First-principles data

Mo (molybdenum) [Im-3m, No. 229], W_Mo-O_i pair, 108-site supercell, 2.05 Å apart, sharing 2 host neighbours, O beside 3 Mo by PBEsol on rescaled r2SCAN geometries (remark: not checked against measurements) => binding energy (positive if they attract) -0.114 eV
H interstitial near the Si(001) interface with Si2N2O, 0.5 Å into the Si from interface 1, bonded to 1 Si at charge +1, bonded to 1 Si at charge -1 by HSE06 (remark: one site in one model; this method missed its lab check) => isotropic Si-29 hyperfine coupling of the atom with the most spin (charge state 0) -305.5 MHz
clean monoclinic HfO2(001) surface, surface Hf atom (bonded to 4 O, and to 2 Cl of the adsorbate; 0.8 Å below the adsorbate-free surface's top heavy atom) beside intact adsorbed BCl3, coverage 0.95 per nm² by r2SCAN on r2SCAN+rVV10 geometries (remark: the surface is metastable, as it has a lower form; at best metastable, as a reacted form is lower; a bond of the surface opens) => Bader charge of Hf (ground state) 2.52 e, Bader charge of Hf (with the core hole, counting its charge) 2.63 e
wurtzite-structure AlN containing 8.33 at.% calcium and 8.33 at.% zirconium relative to total cations, (0001) film at -3% biaxial strain, one quasi-random Al40Ca4Zr4N48 cell, lowest unconstrained path found for polarization reversal in 48 formula units by r2SCAN (remark: not checked against measurements) => switching barrier 75.7 meV per formula unit
SiH3N(CH3)2* dissociation to N(CH3)2* and SiH3* on the Si-terminated TaSi2(10-12) surface at a precoverage of 6.5 I nm⁻², 1.53 nm² cell by harmonic transition-state theory on RPBE//rev-vdW-DF2 (remark: the surface itself rearranges; an adsorbed state may be short-lived; it may split as it lands; the layer rearranges into a higher form than its reference, and a lower one may exist; the search may have missed a lower arrangement of the layer; may be too fast, as any rise to the separated fragments isn't counted; the reactant is unbound in this method, so this means little) => log10 of the forward rate constant in s⁻¹ (200 °C) -34.9, log10 of the forward rate constant in s⁻¹ (300 °C) -27.2, log10 of the forward rate constant in s⁻¹ (400 °C) -21.8
β-gallium(III) oxide, In_Ga-Fe_Ga complex, charge +1, spin 2, on the Ga site with 6 O at a mean 2.00 Å and the Ga site with 6 O at a mean 2.00 Å, about C1 symmetry, nucleus: Ga with 4 O at 1.82 to 1.89 Å, 3.39 Å from the atom with the most spin by HSE06 (remark: the ground state is unsure; the isotropic part lacks core polarization) => isotropic ⁶⁹Ga hyperfine coupling a 8.45 MHz, axial ⁶⁹Ga hyperfine coupling b (A∥ = a + 2b) 0.88 MHz
reaction Pt(CH3)2(Cp)* → Pt(CH3)2* + (Cp)* on Pt(111) by harmonic transition-state theory on optB88-vdW//rev-vdW-DF2 (remark: the same calculation in rev-vdW-DF2 missed its lab check on barriers; an adsorbate's ring lies on the surface, and has nearly left its metal) => log10 of the forward rate constant in s⁻¹ (200 °C) 10.5, log10 of the forward rate constant in s⁻¹ (300 °C) 11.1, log10 of the forward rate constant in s⁻¹ (400 °C) 11.5
hydroxylated α-cristobalite SiO2(101) (single silanols, 4.9 OH/nm²), reaction O-Al(iBu)2* + H2O → O-Al(iBu)(OH)* + isobutane (co-reactant's ligand exchange; following O-H* + Al(iBu)3 → O-Al(iBu)2* + isobutane; the grafted Al is bonded to one O and one OH of the surface), 1.63 nm² cell by HSE06-D3(BJ)//r2SCAN+rVV10 => calculated gap of the thin slab with its surface states (before the step) 5.10 eV, highest occupied level of the slab (before the step, relative to vacuum) -6.52 eV, lowest unoccupied level of the slab (before the step, relative to vacuum) -1.42 eV, calculated gap of the thin slab with its surface states (at the transition state) 5.86 eV, calculated gap of the thin slab with its surface states (after the step, with any gaseous product gone) 6.35 eV, highest occupied level of the slab (after the step, with any gaseous product gone, relative to vacuum) -7.67 eV
indium zinc oxide (amorphous, 1 In per 1 Zn), Zn atom (bonded to 4 O at 1.86 to 2.22 Å), defect-free, quenched sample 6 by r2SCAN (remark: such values missed their lab check; a learned potential made the glass) => quadrupole coupling C_Q of ⁶⁷Zn 34.7 MHz, field-gradient asymmetry η 0.29
gas-phase ion-pair formation e⁻ + HNsBu2 → CH3CHNHCH(CH3)CH2CH3⁺ + C2H5⁻ + e⁻, parent molecule: di-sec-butylamine by CCSD(T)//ωB97X-D3(BJ) (remark: not checked against measurements) => thermochemical threshold energy at 0 K 8.68 eV
zb-ZnS(110) with 1 ML H2S (one per top Zn), a third of the H2S dissociated to SH + H, etch step *Zn + *SH + HI(g) → *Zn-I + H2S(g) (HI turning SH into H2S), 1.22 nm² cell by ωB97M-V//r2SCAN+rVV10 (remark: not checked against measurements; includes a rearrangement after desorption) => desorption energy of the gaseous product -0.55 eV
RuF4* → RuF3* + F* on Al/Ru-terminated RuAl(110) by r2SCAN+rVV10//rev-vdW-DF2 (remark: the same calculation in rev-vdW-DF2 missed its lab check; the energy of spin polarization is rev-vdW-DF2's; the slab's lower magnetic state isn't used) => activation barrier from the adsorbed reactant 0.41 eV
Sn–O bond cleavage in Sn(OH)-OSnOH (a cluster model of SnO) by HF2⁻ in aqueous solution, 3 further explicit waters, etchant at 1 mol/L, a path on which the metal first binds the new group by LC-ωPBE-D3(BJ)/SMD//B3LYP-D4 (remark: this method missed its lab check; includes the metal's uptake of water; the metal may hold too few waters; forms with a further bridge, which can be much lower, were left out) => Gibbs energy of the reactant complex relative to the separated reactants (25 °C) -70.2 kJ/mol, Gibbs energy of the first transition state relative to the separated reactants (Sn-F forms and H transfer, 25 °C) -63.8 kJ/mol, Gibbs energy of the first intermediate relative to the separated reactants (with the bond whole and a new group other than water on the metal, 25 °C) -93.5 kJ/mol, Gibbs energy of the second transition state relative to the separated reactants (Sn-F forms and Sn-O breaks, 25 °C) -76.6 kJ/mol, Gibbs energy of the second intermediate relative to the separated reactants (with the bond whole and a new group other than water on the metal, 25 °C) -108.1 kJ/mol, Gibbs energy of the product complex relative to the separated reactants (25 °C) -91.1 kJ/mol
reaction Ru(cod)(CO)3* → Ru(cod)(CO)2* + CO* on Ru(0001) precovered with 7.5 CO per nm², 1.59 nm² cell, cod: 1,5-cyclooctadiene by harmonic transition-state theory on rev-vdW-DF2 (remark: this method missed its lab check on clean surfaces' barriers; may be too fast, as any rise to the separated fragments isn't counted) => log10 of the reaction probability per collision from the gas (300 °C, if the layer doesn't block it) 0.0
wurtzite aluminum nitride, W_Al, charge 0, spin 3/2, about Cs symmetry, nucleus: N with 3 Al at 1.87 to 1.89 Å and 1 W at 2.00 Å, 2.0 Å from the atom with the most spin, mean of 2 alike by r2SCAN on HSE06 geometries (remark: the ground state is unsure) => quadrupole coupling eQVzz/h of ¹⁴N -0.57 MHz, net spin on the atom (in its Voronoi cell) 0.130 electrons
indium gallium oxide (amorphous, 1 In per 5 Ga), O atom (bonded to 1 In and 2 Ga; 3.39 Å from the defect) at an O vacancy (charge +2; the missing O was bonded to 2 In and 2 Ga; nearest metals Ga at 1.7 Å, Ga at 2.2 Å, In at 2.5 Å, In at 2.9 Å and Ga at 3.1 Å) by r2SCAN (remark: not checked against measurements; a learned potential made the glass; includes a lasting rearrangement of the glass; without the cell's charged background, about 0.2 eV higher per unit of positive charge; with the core hole its sign may differ) => initial-state O 1s binding-energy shift (relative to its element's mean in the defect-free film) -0.20 eV, initial-state O 1s binding-energy shift (relative to the same atom without the defect) -0.47 eV